Calculated properties

compound, space group, system, theory, remark, result, experiment
TlSiTe3, P-31m, -, DFT (LDA), -, density of electronic states g(E) within roughly 0.2 eV on either side of the Fermi level 0.411 states/eV per atom, -
orthorhombic TeOF₂, "Pca2₁, orthorhombic", -, rVV10, -, lattice parameter a 5.722 Å; b 7.761 Å; lattice constant c 5.828 Å; crystallographic density D_x 4.660 g/cm³; avg. NN distance r_NN 1.928 Å, -
tetragonal Rb₃KS₂, "P4̄m2, tetragonal", -, DFT-PBEsol, -, average volume per atom 37 A^3/atom, -
monoclinic CaZnP, "C2/m, monoclinic", +2% axial strain in the [010] direction, DFT-PBEsol, -, minimum optical phonon frequency ω_min at the Γ point (imaginary modes negative) 123.7 cm⁻¹, -
monoclinic MgCd₂HgS₄, "Pm, monoclinic", -, DFT-r2SCAN, -, ε(0) 10, -
monoclinic BaSrHf₃S₈, "Cm, monoclinic", -, DFT-r2SCAN, -, ΔE_f -2.0 eV atom⁻¹, -
TiGeSi2O8, Immm, -, DFT-PBEsol, -, average volume per atom 9 A^3/atom, -
tetragonal ZrAg₂Au, "I4/mmm, tetragonal", -, EAM (force field), doubtful: it relaxed to a cell whose proportions differ from the given one's by over 8%, second-order elastic constant C11 129.6 GPa; second-order elastic constant C12 134.8 GPa; second-order elastic constant C13 101.0 GPa; second-order elastic constant C33 139.3 GPa; second-order elastic constant C44 37.97 GPa, -
Zn4Se3Te, Cm, -, DFT-HSE06, -, lattice parameter a 15.24 Å; b 4.109 Å; lattice constant c 7.106 Å; crystallographic density D_x 5.282 g/cm³; avg. NN distance r_NN 2.493 Å; lattice angle β of the conventional cell 117.8 degrees, -
A15 Nb₃In, -, -1% (110) biaxial strain, DFT-PBEsol, -, calculated band gap 0.0 eV, "unstrained Nb3In (Pm-3n): band gap = 0 eV (a metal, no gap)"
tetragonal Rb₂PdF₅, "P4/mmm, tetragonal", -2.4% (100) biaxial strain, r²SCAN+SOC, -, average volume per atom 19 A^3/atom, -
orthorhombic SnSi₅C₆, "C222, orthorhombic", -, DFT-r2SCAN, -, harmonic mean of the directional hole effective masses 0.501 m0; VRH shear modulus G 175.3 GPa; Young's modulus E in the Hill approximation 411.1 GPa; ν_VRH 0.173; Vickers hardness (empirical model) 26.47 GPa, -
cubic CsLiSO₄, "F4̄3m, cubic", -, DFT-PBEsol, doubtful, harmonic mean of the directional hole effective masses 2.789 m0, -
trigonal CsRbLiGaH₆, "P3m1, trigonal", -, DFT-r2SCAN, -, ε(0) 8, -
monoclinic InGa₃Sb₃As, "Pm, monoclinic", -, DFT-HSE06, -, electron band mass 0.04 m0, -
cubic Cs₂KRhH₆, "Fm3̄m, cubic", -, r²SCAN+SOC, -, electron band mass 0.80 m0, -